## hydroxylated TiO2 (anatase) (001), 4.7 terminal OH/nm^2, reaction O-H* + O-Ti(NEt2)3* → (O)2Ti(NEt2)2* + HNEt2 (later ligand exchange; following O-H* + Ti(NEt2)4 → O-Ti(NEt2)3* + HNEt2; the grafted Ti is bonded to one O of the surface), 1.28 nm² simulation cell
r2SCAN+rVV10 results
remark: may be largely strain
change in the reaction energy on including ZPE, with the products fully separated: 0.02 eV

## hydroxylated (-111) surface of monoclinic HfO2, with 2.3 terminal and 2.3 bridging OH per nm², after 3.1 OH per nm² have been exchanged for Cl, one impact of a neutral 50 eV Ar atom, perpendicular incidence, aimed 0.1 Å off the highest Hf atom, path 1.87 Å from O (at the top) and 0.10 Å from Hf (1.0 Å below the top), substrate at 0 K, depths from the host's highest atom, positive downward, negative above
r2SCAN molecular dynamics results
remark: the pseudopotentials make the closest collision's repulsion too high; the total energy wasn't well conserved; one trajectory, not a mean
kinetic energy (KE) of the substrate atoms at a simulation time of 24.6 fs: 8.35 eV
kinetic energy (KE) of the substrate atoms at a simulation time of 33.2 fs: 25.74 eV
kinetic energy (KE) of the substrate atoms at a simulation time of 39.6 fs: 23.72 eV
kinetic energy (KE) of the substrate atoms at a simulation time of 45.9 fs: 22.23 eV
kinetic energy (KE) of the substrate atoms at a simulation time of 52.3 fs: 20.77 eV
kinetic energy (KE) of the substrate atoms at a simulation time of 92.9 fs: 10.43 eV

## antiparallel bilayer of CdI2-type ZnBr2 on ZrS2 with its upper layer shifted 5/12 of the cell's long diagonal from AbC CbA stacking, site labels read bottom to top with capitals for anions, layers strained to one common lattice, AbC AcB stacking at 1/3
r2SCAN+rVV10 results
remark: not checked against measurements
total energy relative to the AbC AcB stacking: 8.12 meV per unit cell
vertical distance between the nearest atomic planes of adjacent layers: 3.211 Å
out-of-plane potential difference (top minus bottom, in vacuum): 96.3 mV

## diamond cubic Si, Sb_Si-Si_i, m = 0 μB (q = +1) and 1 μB (q = 0), metastable geometry for q = +1 and 0
DFT-HSE06 results
remark: such barriers missed their lab check, and real ones can be far lower
Marcus-theory energy barrier to electron capture, initial charge +1: 0.10 eV

## hydroxylated rutile SnO2(110) (4.7 terminal OH nm⁻², 4.7 bridging OH nm⁻²), reaction O-H* + Sn(OMe)4 → O-Sn(OMe)3* + MeOH (first ligand exchange), 1.29 nm² simulation cell
transition-state theory on r2SCAN+rVV10 results
remark: this method missed its lab check on barriers; a barrierless path may exist; a lower path may exist; other bonds change too; sensitive to the slab's thickness; the products lie above the transition state
log10 k (s⁻¹) for barrier crossing from the adsorbed state, 100 °C: 5.8
log10 k (s⁻¹) for barrier crossing from the adsorbed state, 200 °C: 7.3
log10 k (s⁻¹) for barrier crossing from the adsorbed state, 300 °C: 8.3
log10 k (s⁻¹) for barrier crossing from the adsorbed state, 400 °C: 9.0

## Al solute at the Σ7(321)[-111] STGB of fcc Ir, 0.83 nm² per solute atom
DFT-r2SCAN results
remark: not checked against measurements
solute energy at the most stable free-surface site on either side of the fracture, relative to substitutional solution in bulk Ir (negative = segregates): -1.01 eV

## amorphous In-Ga-Zn-O (In:Ga:Zn = 4:2:3), Ga atom (with a share of the trapped electrons; neighbours O at 1.89, 1.93 and 1.94 Å; nearest metal Zn at 2.68 Å; 1.66 Å from the defect) at an O vacancy holding one H (charge -1; as H on metal; the missing O was bonded to 1 In, 1 Ga and 2 Zn; nearest metals Ga at 1.7 Å, Zn at 1.9 Å, Zn at 1.9 Å, In at 2.6 Å and Ga at 3.2 Å)
r2SCAN ΔSCF results
remark: not checked against measurements; a learned potential made the glass; metals trap two of the electrons, and in HSE06 such forms are almost never as stable as charge +1; without the cell's charged background, about 0.2 eV higher per unit of positive charge
XPS chemical shift ΔE_b of the Ga 2p level relative to its mean in the defect-free film: -0.21 eV

## zincblende InP (space group F-43m, #216), Mn_In, charge -1, spin 5/2, about Td symmetry, nucleus: In with 4 P at 2.54 to 2.57 Å, 4.14 Å from the atom with the most spin, mean of 12 alike
DFT-HSE06 results
remark: the isotropic part lacks core polarization
¹¹⁵In isotropic hyperfine constant: 19.5 MHz
axial hyperfine parameter b for indium-115 (with A∥ = a + 2b): 0.78 MHz

## OH-terminated α-cristobalite SiO2(101) with 4.9 single Si-OH groups per nm², band of the O-H stretch of weakly hydrogen-bonded OH bonded to Si (one mode per cell) at the reacting site before the step O-HfCl3* + H → O-HfCl2* + HCl (earlier: HfCl4 binds at O-H and loses Cl as HCl), slab model with a cell area of 1.6 nm²
rev-vdW-DF2 results
remark: such values missed their lab check in r2SCAN+rVV10
ν̃_harm: 3648 1/cm

## BaTiO3/CaTiO3 superlattice (perovskite structure, (111) orientation), repeat unit of 3 then 1 cation planes, zero applied stress, P1 symmetry, axes a ≤ b ≤ c of the pseudocubic cell
DFT (LDA) results
remark: the same calculation in r2SCAN+rVV10 missed its lab check; the cell is polar, so this may be a frozen ferroelectric's response
soft phonon frequency for polarization along a: 82 1/cm
soft phonon frequency for polarization along b: 91 1/cm
soft-mode frequency ω_s in the c direction: 173 1/cm
soft-mode share of the a-axis lattice permittivity: 0.51
fractional soft-mode contribution to ε_ion along b: 0.10
soft-mode fraction of the ionic dielectric tensor component ε_ion,cc: 0.17

## TS2 for aqueous cleavage of the Si-Si bond of SiH(SiH3)2-SiH3 (silicon cluster model) by OH⁻, 4 further explicit waters, etchant at 1 mol/L, associative path; at this point: Si-Si breaks
B3LYP-D4/C-PCM results
d(Si–Si) for the bond to the leaving group: 2.996 Å
absolute value of the imaginary frequency: 72 1/cm

## nitrided SiO2/4H-SiC(11-20), Si atom (bonded to 1 H at 1.78 Å and 4 C at 1.90 to 1.95 Å; bonded to the added H; 6.8 Å into the 4H-SiC from the interface) at interstitial H (charge -1; 6.8 Å into the 4H-SiC from the interface) in a stack
HSE06 ΔSCF results
remark: atoms' shifts narrowly missed their lab check; one small model of the interface; the frozen core made Si's shifts 12% too large in test molecules
Si 2p core-level shift relative to the same atom in the defect-free structure: -0.57 eV

## H-covered Ge(001)-2×1, reaction GaCl3(g) + H* → GaCl2* + HCl(g) (exchange with a surface group; the two bonds swap partners) at a surface Sn atom next to Ge, 2.56 nm² simulation cell
r2SCAN+rVV10 results
zero-point vibrational contribution to the activation energy out of the adsorbed precursor state: -0.09 eV
zero-point vibrational energy (ZPVE) correction to the TS energy, relative to the separated reactants: -0.06 eV
zero-point energy correction to the adsorption energy before reaction: 0.03 eV
zero-point energy correction to the reaction energy from the separated reactants to the separated products: -0.01 eV

## TiN (space group Fm-3m, #225), freestanding [110]-oriented nanowire, 1.84 nm in diameter,, 84 atoms per unit cell, composition Ti42N42
PBEsol on rescaled r2SCAN geometries results
largest atomic moment, m_max: 0.34 μB
min. on-site moment μ_min (negative if antiparallel to μ_max): -0.34 μB
signed sum of atomic magnetic moments in the 84-atom cell: 0.42 μB

## bare, unpassivated NiSi(010) (space group No. 62, Pnma setting, b shortest), surface Si atom (bonded to 4 Ni and Si, and to Co of the adsorbate; 0.1 Å above the adsorbate-free surface's top heavy atom; one of 2 alike) beside intact adsorbed CoCp2, coverage 0.89 × 10¹⁴ cm⁻²
r2SCAN ΔSCF on r2SCAN+rVV10 geometries results
remark: its lab check passed, but had no case like this; the thin slab distorts; the surface is metastable, as it has a lower form; partly dissociated, with a bond stretched by over 18%; a bond of the surface opens
binding energy of the Si 2p3/2 photoemission line (zero at the Fermi level, calibrated using one measured line): 99.02 eV
Si 2p3/2 core-level shift with respect to the substrate line: -0.55 eV
initial-state part of BE(Si 2p3/2) − BE(substrate Si 2p3/2): -0.41 eV
final-state component of the Si 2p3/2 CLS (referenced to the substrate line): -0.14 eV

## Ni(CO)3 on NiSi2(111) with Si termination and an Ni precoverage of 15.6 per nm², periodic surface cell of 1.15 square nanometres
optB88-vdW//rev-vdW-DF2 results
remark: the same calculation in rev-vdW-DF2 missed its lab check on clean surfaces
formation energy relative to Ni(s), CH4(g), H2O(g) and H2(g): 2.98 eV